Within DFT-r2SCAN, InAl6N7 in R3m (+0.5% uniaxial strain along [0001]) is found to have an average lateral strain of -0.083 %.
the Mg-Co-Sn compound Mg2CoSn in P63/mmc (uniaxially strained by +2% along [11-20]) was studied in DFT-r2SCAN, where its average lateral strain equals -0.589 %.
Within DFT-r2SCAN, Co2AgAl in P3m1 (-1% uniaxial strain along [1-100]) is found to have an average lateral strain of 0.347 %.
ordered In0.2Al0.8P0.8Sb0.2 in R3m (uniaxially strained by -1.5% along [11-20]) was studied in DFT-r2SCAN, where its average lateral strain equals 0.366 %.
SrPdH6 in R-3m (-1.5% uniaxial strain along [0001]) was studied in DFT-r2SCAN, where its average lateral strain equals 0.328 %.
the lithium strontium copper fluoride LiSrCuF6 in P312 (uniaxially strained by +2.25% along [1-100]) was studied in DFT-HSE06, where its average lateral strain equals -0.742 %.
the Ba-Co-Ga compound Ba2CoGa in R3m (uniaxially strained by +0.5% along [11-20]) was studied in DFT-r2SCAN, where its average lateral strain equals -0.203 %.
TlHF2 in R-3m (uniaxially strained by -1% along [0001]) was studied in DFT-r2SCAN, where its average lateral strain equals 0.427 %.
Within DFT-r2SCAN, LaYO3 (lanthanum yttrium oxide) in P-3m1 (uniaxially strained by -1% along [0001]) is found to have an average lateral strain of 0.256 %.
Within r²SCAN+D3(BJ), the niobium sulfide Nb2S in P4/nmm (uniaxially strained by +2% along [110]) is found to have an average lateral strain of -0.522 %.
the Ti-Pd compound TiPd2 in I4/mmm (uniaxially strained by -2% along [001]) was studied in DFT-r2SCAN, where its average lateral strain equals 0.747 %.
Al2BAs3 in P3m1 (uniaxially strained by +1% along [0001]) was studied in DFT-r2SCAN, where its average lateral strain equals -0.214 %.
TaTe4 (tantalum tetratelluride) in P4/mcc (uniaxially strained by -0.8% along [001]) was studied in DFT-r2SCAN, where its average lateral strain equals 0.079 %.
Within DFT-r2SCAN, SnSiC in P-3m1 (uniaxially strained by -3% along [1-100]) is found to have an average lateral strain of 0.542 %.
Within DFT-r2SCAN, the Ti-Nb-Ni-Zn compound TiNbNi2Zn2 in P-3m1 (uniaxially strained by +2% along [1-100]) is found to have an average lateral strain of -0.536 %.
Within DFT-HSE06, the barium calcium bromide BaCa2Br6 in P-31m (uniaxially strained by +1.2% along [0001]) is found to have an average lateral strain of -0.384 %.